Computed values

| Compound | Case | Functional | Remark | Harmonic O-H stretch wavenumber [cm-1] | O-H bond length [Å] | Bader charge of H [e] |
|---|---|---|---|---|---|---|
| H interstitial defect in amorphous InGaZnO4, cooling rate = 270 K/ps | -1 charge state, OH with O bonded to Zn (2.04 Å) and In×2 (2.15/2.28 Å), d(H···O) = 1.62 Å to the next O | DFT-r2SCAN | a learned potential made the glass; this method's wavenumbers just missed their lab check | 2940 | 1.005 | 0.62 |